With MACE-MPA-0+D3(BJ) (machine-learned potential), we obtain for Si3Ge3N8 (Pm) (shear strain of +3% between the [100] and [010] directions) an E_strain of 2.356 meV/atom and a shear stress σs of 2.208 GPa.